Calculated properties

Formula & Symmetry & System & expt. & Theory & Remark & Enthalpy of formation [eV per atom] \\
\hline
Y$_{3}$Si$_{2}$ & P4/mbm & - & - & SCAN & - & -0.8 \\
Cd3S2Se & Cc & - & - & HSE06 hybrid DFT & - & -0.7 \\
Ta$_{5}$Nb$_{3}$Ru & Imm2 & - & - & PET-OMat-S (machine-learned potential) & - & -0.1 \\
Zr2V3Ru & P63/mmc & - & - & PET-OMAD-S (machine-learned potential) & - & -0.2 \\
Co$_{8}$Pt$_{3}$ & C2/m & - & - & HSE06 hybrid DFT & doubtful: it includes the strain energy of another functional's geometry & -0.3 \\
CaMg$_{2}$S$_{3}$ & P-3m1 & - & - & PBEsol+D3 & doubtful: it includes the strain energy of another functional's geometry & -1.9 \\
Au$_{2}$Pd$_{3}$Sn$_{2}$ & C2/m & - & - & HSE06 hybrid DFT & doubtful: it includes the strain energy of another functional's geometry & -0.4 \\
InSb$_{3}$S$_{2}$Te$_{4}$ & P1 & freestanding sheet, layer number N = 1 & - & HSE06+D3(BJ) & doubtful: it includes the strain energy of another functional's geometry & -0.1 \\
GaAl$_{3}$BAs$_{5}$ & R3m & - & - & HSE06 hybrid DFT & - & -0.4 \\
ζ-Ti$_{4}$N$_{3}$ & - & - & - & optPBE-vdW & doubtful: it includes the strain energy of another functional's geometry & -1.7 \\
MgIrRhAl & F-43m & - & - & r2SCAN+SOC & doubtful: it includes the strain energy of another functional's geometry & -0.8 \\
Mg2Sn5 & P4/mbm & - & - & OFR2 & doubtful: it includes the strain energy of another functional's geometry & 0.0 \\
rhombohedral nickel carbide & - & - & Ni3C (hexagonal, R-3c): formation enthalpy = 36 kJ/mol (298 K) & BEEF-vdW & doubtful: it includes the strain energy of another functional's geometry & 0.1 \\
Ta3S5 & P1 & - & - & GAM & - & -0.6 \\
TaV$_{2}$Fe$_{3}$ & P4/mmm & - & - & DFT (PBEsol) & - & -0.2 \\
Cs$_{5}$AuP$_{2}$ & R-3m & - & - & DFT-LDA & doubtful: it includes the strain energy of another functional's geometry & -0.4 \\
NbSn2S4Se2 & C2/m & - & - & r2SCAN+D3(BJ) & - & -0.7 \\
Zn$_{2}$Ga$_{2}$Al$_{3}$ & C2/m & - & - & MACE-MPA-0 (machine-learned potential) & - & 0.0 \\
CaYAgAl & F-43m & - & - & DFT (PBEsol) & - & -0.3 \\
hexagonal cesium vanadium trichloride & - & - & - & r2SCAN meta-GGA & not the ground state & -2.0 \\
ZrHgS2 & R-3m & - & - & BLYP & doubtful: it includes the strain energy of another functional's geometry & -1.3 \\
AuCoF$_{6}$ & P-1 & freestanding sheet, layer number N = 1 & - & rVV10 & - & -1.4 \\
Pb$_{4}$HgSe$_{5}$ & C2/m & - & - & r2SCAN meta-GGA & - & -0.6 \\
MgTiO3 & P-1 & - & MgTiO3 (R-3): formation enthalpy = -1573.6 kJ/mol & MACE-MPA-0 (machine-learned potential) & - & -3.0 \\